Simulation summary

m-zirconia, chlorine–niobium defect pair (Cl_O–Nb_Zr), charge -1, spin 1/2, on the O site with 3 Zr at a mean 2.09 Å, about C1 symmetry, nucleus: Zr with 7 O at 2.06 to 2.30 Å, 3.4 Å from the atom with the most spin by PBEsol on HSE06 geometries (remark: hardly checked against measurements for such a metal; the isotropic part is numerically unsure by about 3 MHz; the isotropic part lacks core polarization) → isotropic component of the ⁹¹Zr hyperfine tensor -5.91 MHz
the sublimation 1/2 Hf2(acac)2(OiPr)6(s) → HfC14H28O5(g), molecular crystal, space group P-1, 1 formula unit per primitive cell, hypothetical packing copied from the Zr analogue by PBE0-D4//rev-vdW-DF2 (remark: the same calculation in rev-vdW-DF2 missed its lab check on differences between like compounds) → magnitude of the static lattice energy (vibrations neglected) 156.3 kJ mol⁻¹, enthalpy change on sublimation at 298 K 152.4 kJ mol⁻¹
amorphous In-Zn-O with In:Zn = 1:1, Zn atom (bonded to 4 O; 3.18 Å from the defect) at an O vacancy (charge +2; the missing O was bonded to 4 In; nearest metals In at 2.2 Å, In at 2.3 Å, In at 2.4 Å, In at 2.8 Å and Zn at 3.2 Å) by r2SCAN (remark: such values missed their lab check; a learned potential made the glass) → C_Q(⁶⁷Zn) 33.7 MHz, quadrupole asymmetry parameter η 0.29
reaction of adsorbed RuF₅ with adsorbed B to give adsorbed RuF₄ and adsorbed BF on Ru(0001) pre-covered with 23.6 B atoms per nm², lateral cell area: 1.02 nm² by rev-vdW-DF2 (remark: this method missed its lab check on clean surfaces' barriers; the surface itself rearranges; the layer rearranges into a higher form than its reference, and a lower one may exist; an adsorbed state may be short-lived; it may split as it lands; the layer has a lower arrangement that the search missed; the search may have missed a lower arrangement of the layer; only an estimate, as no saddle converged; the top lies below the separated reactants or products) → activation energy Ea (reference: reactants adsorbed separately) -0.05 eV